Formula & Space group & Theory & DOS at the Fermi level [per eV per atom] \\
\hline
BaNiO3-type BaTiS$_3$ & - & r2SCAN & 0.050 \\
tetragonal Zr$_5$NbRu$_4$ & #123 & r2SCAN & 0.45 \\
orthorhombic Pd$_3$Pb$_2$As & #36 & r2SCAN & 0.30 \\
orthorhombic Ba$_5$Pd$_6$ & #65 & r2SCAN & 0.17 \\
orthorhombic SrZn$_2$In$_5$ & #71 & r2SCAN & 0.35 \\
monoclinic Sr$_3$MgSn$_3$ & #12 & r2SCAN & 0.23 \\
orthorhombic Gd$_2$Ni$_2$Al & #71 & r2SCAN & 0.71 \\
Pd4SnTe5 & C2/m & r2SCAN+rVV10 & 0.44 \\
monoclinic ZrMn$_3$P$_2$ & #12 & r2SCAN & 0.42 \\
tetragonal Ca$_5$Mg$_4$Ga & #123 & r2SCAN & 0.72 \\
CaCu5-type GdFe5 & P6/mmm & r2SCAN & 0.72 \\
tetragonal Ti$_2$MoCo & #123 & r2SCAN & 0.68 \\
TlMn3S5 & P-1 & r2SCAN & 0.12 \\
tetragonal IrO$_2$ & #136 & r2SCAN & 0.47 \\
tetragonal Sr$_4$MgZn & #123 & r2SCAN & 0.92 \\
cubic YCu$_6$O$_8$Br & #225 & r2SCAN & 0.11 \\